First-principles data

When intermetallic DyPtBi (space group F-43m, #216) is calculated with PBE, the magnetic moment is 1.63 μB/atom.

When niobium cobalt boride (NbCoB) (space group P-62m, #189) is calculated with PBEsol (remark: doubtful), the magnetic moment is 0.07 μB/atom.

We ran PBE+U on V7FeO12 (space group Cm) and found that its magnetic moment is 0.85 μB/atom.

When CoPb3S4 (space group Cmmm) (on the lattice of SnPb3S4) is calculated with PBE, the magnetic moment is 0.37 μB/atom.